Simulation summary

r2SCAN+rVV10 run on KCrP2Se4S3 in C2 finished: Cr NQCC (absolute value) = 4.95 MHz, highest nuclear quadrupole resonance frequency of chromium = 2.48 MHz, principal EFG component Vzz at the P site = 3.43 ×10²¹ V/m², ηQ(P) = 0.11
r²SCAN run on Cm(OH)3 in P63/m finished: principal EFG component Vzz at the O site = 12.8 ×10²¹ V/m², ηQ(O) = 0.05, O NQCC (absolute value) = 7.95 MHz, highest nuclear quadrupole resonance frequency of oxygen = 2.38 MHz, principal EFG component Vzz at the H site = 4.53 ×10²¹ V/m², ηQ(H) = 0.01
r²SCAN run on GdY(PO4)2 in I-4m2 finished: hole effective mass mh* in the (001) plane = 2.5 mₑ, hole effective mass along c = 8.4 mₑ
r2SCAN+rVV10 run on PaI3Cl in C2/m finished: modulus of the Pa atomic spin moment with SO coupling = 0.90 μ_B
r2SCAN+rVV10 run on rubidium lithium titanium iodide RbLiTiI6 in P312 finished: mean Bader charge on rubidium atoms = 0.84 e, mean Bader charge on lithium atoms = 0.90 e, mean Bader charge on titanium atoms = 1.76 e, mean Bader charge on iodine atoms = -0.58 e
r²SCAN run on CrPd4PtP in P4/mmm (remark: metallic, and in good metals electrons carry most of the heat) finished: bulk-to-shear modulus ratio = 2.74, longitudinal acoustic velocity = 4.95 km/s, transverse sound velocity = 2.45 km/s, average speed of sound = 2.75 km/s, Debye temperature = 333 K, amorphous limit of the lattice thermal conductivity = 0.91 W m⁻¹ K⁻¹
HSE06 run on Rb3TlNp2S6 in C2/m finished: computed smallest direct gap = 1.57 eV
r²SCAN run on Ca2LaZn2Ga2 intermetallic in R-3m (remark: metallic, and in good metals electrons carry most of the heat) finished: bulk-to-shear modulus ratio = 1.19, longitudinal acoustic velocity = 3.82 km/s, transverse sound velocity = 2.40 km/s, average speed of sound = 2.65 km/s, Debye temperature = 265 K, amorphous limit of the lattice thermal conductivity = 0.54 W m⁻¹ K⁻¹